Computed values

## Sn₂SiGeO₈ (space group Pm, #6)
DFT (r2SCAN) results
remark: doubtful: it includes the strain energy of another functional's geometry
energy of mixing ΔE_mix (reference states: SnSiO₄ and SnGeO₄, both in space group Pmn21): 3.096 meV/atom